Simulation summary

- alpha-quartz SiO2, nearest-neighbor C_O–H_i pair, charge state -1: r2SCAN (remark: such values missed their lab check) O 1s binding energy shift relative to defect-free bulk in the initial-state approximation (single atom 2.7 Å from the defect centre) -1.36 eV, initial-state chemical shift of the oxygen 1s binding energy, referenced to the perfect host, for the atom with the 3rd highest value among 3 distinct kinds located 2.9 Å from the centre of the defect -1.43 eV, O 1s BE(defective) − BE(pristine), initial state only, single atom, 2nd highest value of 3 kinds of site at 2.9 Å from the defect centre -0.68 eV, initial-state ΔEB(O 1s), defective minus perfect crystal, for a single atom 2.9 Å from the defect centre (highest signed value of 3 site types there) -0.62 eV, initial-state O 1s core-level binding-energy shift relative to the perfect crystal (single atom 3.0 Å from the defect center, lower value of the 2 inequivalent sites at that distance) -1.39 eV, O 1s BE shift vs. defect-free bulk in the initial-state approximation (single atom 3.0 Å from the defect centre, higher-valued of 2 environments at this distance) -0.84 eV